The etch step (*O)SiF3 + CH3F(g) → *OCH3 + SiF4(g) (CH3F breaking the last Si-O back bond; once the site has reacted with 2 HF) on α-cristobalite SiO2(101) at a single-silanol coverage of 4.9 groups/nm² (1.63 nm² cell) was studied in RPBE//r2SCAN+rVV10 (remark: r2SCAN+rVV10 missed its lab check on barriers; a higher saddle may lie on the way; the saddle covers only a later part of the step), where its activation barrier (from the adsorbed state) equals 3.44 eV and its transition-state energy (relative to the separated reactants) equals 3.44 eV.
Within rev-vdW-DF2//r2SCAN+rVV10, the reaction O-H* + WF6 → O-WF5* + HF (first ligand exchange) on hydroxylated m-HfO2(-111) (2.3 terminal OH nm⁻², 2.3 bridging OH nm⁻²) (1.31 nm² cell) (remark: r2SCAN+rVV10 missed its lab check on barriers; other bonds change too; the saddle covers only part of the step) is found to have an activation barrier (from the adsorbed state) of 0.88 eV, a transition-state energy (relative to the separated reactants) of -1.17 eV and a reverse barrier (from the adsorbed products) of 0.41 eV.